DFT results

Formula & Space group & System & Functional & Remark & Smallest-magnitude principal value of the ¹⁷⁷Hf hyperfine tensor [MHz] & ¹⁷⁷Hf A-tensor eigenvalue of intermediate magnitude [MHz] & ¹⁷⁷Hf HFC principal value A$_{ii}$ (greatest in magnitude) [MHz] \\
\hline
monoclinic HfO$_{2}$ & P2$_{1}$/c & vacancy–S complex (V$_{O}$–S$_{O}$), charge -1, spin 1/2, on the O site with 3 Hf at a mean 2.08 Å and the O site with 3 Hf at a mean 2.08 Å, about C1 symmetry, nucleus: Hf with 7 O at 2.05 to 2.24 Å, 3.38 Å from the atom with the most spin & HSE06 & hardly checked against measurements for such a metal; this charge is never the stable one; the orbital term is left out, and may be large; the isotropic part lacks core polarization & 13.9 & 14.8 & 15.8 \\
HfZrO4 & Pc & Sr on Hf's site next to Sr on Hf's site, polar orthorhombic phase, Hf and Zr in alternate (001) planes, charge -1, spin 1/2, about C1 symmetry, nucleus: Hf with 7 O at 2.04 to 2.28 Å, 3.11 Å from the atom with the most spin & HSE06 & this charge is never the stable one; the isotropic part lacks core polarization & -4.92 & -5.05 & -5.76 \\